1. SiHCl3* scission to SiCl3* + H* on Si-terminated PtSi (011) (axis convention b < a < c) precovered by 5.1 F nm⁻², cell cross-section 1.58 nm^2: optB88-vdW//rev-vdW-DF2 (remark: the same calculation in rev-vdW-DF2 missed its lab check on clean surfaces' barriers) activation barrier relative to the adsorbed reactant 0.88 eV, ETS − E(gas-phase reactant) 0.40 eV
2. diamond cubic Si (space group Fd-3m), Pt_Si-F_i pair, overall spin moment 0 μB when the defect charge is +1, 1 μB when it is 0, metastable arrangement when it is +1: HSE06 + one-dimensional multiphonon theory (remark: from an extrapolated curve; other routes probably dominate; such values missed their lab check badly, and real capture can be far faster) direct MPE hole capture cross section at 150 K (initial charge 0) 9.5e-23 cm², direct MPE hole capture cross section at 450 K (initial charge 0) 6.5e-19 cm², hole capture coefficient Cp at 300 K by direct multiphonon capture, initial charge state 0 3.6e-13 cm³/s, thermal activation energy of σp near 300 K, hole capture by the defect in charge state 0 0.22 eV
3. HCOOH* → HCOO* + H* on Ru(0001) at a MeCp precoverage of 1.9 nm⁻², cell cross-section 1.59 nm^2: RPBE//rev-vdW-DF2 (remark: the clean surface's cell may differ in width) ETS(covered) − ETS(clean), both relative to the gas phase -0.04 eV
4. hexagonal La2O3(0001) hydroxylated to 10.0 OH groups/nm², C atom (in C3H9Si; bonded to 3 H and Si; one of 3 alike) of reacted SiMe3Cl (split into C3H9Si (on O) and Cl (on La)), areal coverage of 0.83 per square nanometer: r2SCAN ΔSCF on r2SCAN+rVV10 geometries (remark: its lab check passed, but had no case like this; one of several forms of this termination; the surface is metastable, as it has a lower form; other products may be lower; a little less sure, as it converged slowly) C 1s core ionization energy (relative to the vacuum level of the surface with no adsorbate, calibrated using one experimental peak) 287.84 eV
5. a Ga dangling bond (backed by three N) near the interface of SiO2 on the polar faces of Al0.25Ga0.75N, 0.6 Å into the Al0.25Ga0.75N from interface 1, the metal face, (0001), of Al0.25Ga0.75N against SiO2, total charge 0, reaction: among the atoms of Ga-H + HCl, a step that breaks Ga-O, Ga-H and Cl-H and forms Al-Cl and H-H: RPBE (remark: one path at one site in one model; a more direct path may be much lower; an end point may not be fully relaxed; may include a change elsewhere in the stack; more than one step, with one saddle converged; not checked against measurements) energy of the transition state with respect to a lone neutral passivated site and a free HCl molecule 1.74 eV
6. Mo (space group Im-3m), defect pair of interstitial hydrogen and off-center fluorine substituting for molybdenum, supercell: 108 sites, separation: 2.13 Å, shared host neighbors: none, Mo neighbors: 5 for F, 3 for H: r2SCAN meta-GGA shortest hydrogen-molybdenum distance 1.89 Å
7. WCl5* + H* → WCl4* + HCl* on Si-terminated tetragonal WSi2(112) at a precoverage of 7.2 H/nm², cell cross-section 1.24 nm^2: optB88-vdW//rev-vdW-DF2 (remark: the same calculation in rev-vdW-DF2 missed its lab check on clean surfaces' barriers; the layer rearranges into a higher form than its reference, and a lower one may exist; the barrier may be too low, as DFT didn't follow the whole path; DFT didn't follow the whole path) activation energy Ea (reference: reactants adsorbed separately) 1.39 eV
8. amorphous InGaZnO4 (cooled at 270 K/ps), O atom (neighbours Zn at 1.93 Å (which has 4 O), Zn at 1.99 Å (5 O), Zn at 2.03 Å (6 O), In at 2.09 Å (5 O)), defect-free, quenched sample 7, 1 eV broadening, energy scale calibrated to ZnO's measured peak: LAK with a full core hole on r2SCAN geometries (remark: not checked against measurements; a learned potential made the glass) O K-edge XAS peak cross-section (1st of 3 peaks) 1.06 Mb, σ_peak (O K-edge, 2nd of 3 peaks) 0.77 Mb, O K-edge XANES intensity at the top of peak 3 of 3 (as a cross section) 0.70 Mb
9. In-Ga-O in the amorphous phase (In:Ga at. ratio 1:1), O atom (neighbours Ga at 1.88 Å (which has 4 O), Ga at 1.98 Å (5 O), In at 2.20 Å (5 O), In at 2.61 Å (5 O); 2.25 Å from the defect) at an O vacancy (charge 0; the missing O was bonded to 3 In and 1 Ga; nearest metals In at 1.7 Å, In at 2.0 Å, In at 2.4 Å, Ga at 2.4 Å and Ga at 3.4 Å): LAK with a full core hole on r2SCAN geometries (remark: such values missed their lab check; a learned potential made the glass) O K-edge absorption onset shift relative to the same atom without the defect -0.46 eV, O K-edge absorption centroid shift relative to the same atom without the defect -0.58 eV
10. 4H-SiC (space group P6_3mc), Mg_Si-F_i pair, quasi-cubic Si site, spin moment 1 μB in charge state 0 and 0 μB in charge state -1: r2SCAN meta-GGA mass-weighted atomic displacement between the relaxed 0 and -1 charge states 3.12 amu^½ Å, largest single-atom relaxation between charge states 0 and -1 0.66 Å
11. tetragonal (P42/nmc) ZrO2 with Pr on 18.8% of the cation sites and compensating vacancies on 4.69% of the O sites, stress-free, one quasi-random Zr26Pr6O61 cell: HSE06 hybrid DFT (remark: the same calculation in r2SCAN+rVV10 missed its lab check; the tetragonal cell is distorted, and is tetragonal only on average; nearer to cubic than to tetragonal) direction-averaged clamped-strain static permittivity 31.1, smallest principal component of the clamped static dielectric tensor 27.3, second-largest principal static permittivity at constant strain 30.0, maximum principal static dielectric constant, strain-clamped 35.9
12. a shorted capacitor of tetragonal (P4mm) PbTiO3 (001) on SrO-ended SrRuO3(001) and under Al(001), 17 cation planes thick, ending in TiO2, cubic perovskite SrRuO3 and fcc Al strained to fit the film, abrupt single-domain model, polarized away from the top interface: TASK on r2SCAN+rVV10 geometries (remark: the same calculation in HSE06 missed its lab check; an electrode reconstructed; carriers spilled into the film in r2SCAN+rVV10, so barriers and fields reflect a pinned band edge, not the interface) Schottky barrier for electrons ΦBn (P away from the contact) -0.11 eV, n-type SBH (polarization into the interface) -0.13 eV, hole barrier height for polarization directed away from the interface 2.62 eV, φBp at the interface where P points from the film into the electrode 2.64 eV
13. ZnO (P63mc) with Ce on 2.78% of the Zn sites (1.2×10²¹ cm⁻³), periodic array of neutral dopants, at the undoped r2SCAN lattice, site symmetry m, no spin-orbit coupling: HSE06 on r2SCAN geometries (remark: not checked against measurements; another form is close in energy, and other methods may prefer it) εF − εc for the undoped host with a jellium background at matched electron concentration 1.214 eV
14. amorphous In-Ga oxide (In:Ga = 2:1), In atom (with a share of the trapped electrons; neighbours O at 2.15, 2.28, 2.38 and 2.41 Å; nearest metal In at 3.02 Å; 3.02 Å from the defect) at interstitial H (charge -1; as a hydroxyl; nearest metals In at 2.8 Å, In at 2.8 Å, In at 3.0 Å, In at 3.0 Å and In at 3.2 Å): r2SCAN ΔSCF (remark: not checked against measurements; a learned potential made the glass; metals trap two of the electrons, and in HSE06 such forms are almost never as stable as charge +1; includes a lasting rearrangement of the glass; without the cell's charged background, about 0.2 eV higher per unit of positive charge) In 3d core-level shift (CLS) from the mean In binding energy in the pristine film -0.38 eV
15. AlH2* + CuCl* -> AlH2Cl* + Cu* on Al/Cu-terminated θ CuAl2 (101): rev-vdW-DF2 (remark: this method missed its lab check) activation energy Ea (reference: reactants adsorbed separately) 0.23 eV
16. Ga-Zn-O in the amorphous phase (Ga:Zn at. ratio 5:1), hydroxyl's O at an O vacancy holding two H (charge +2): LAK ΔSCF on r2SCAN geometries (remark: a learned potential made the glass) 1-standard-deviation spread of the O 1s XPS chemical shift over 8 sites 0.49 eV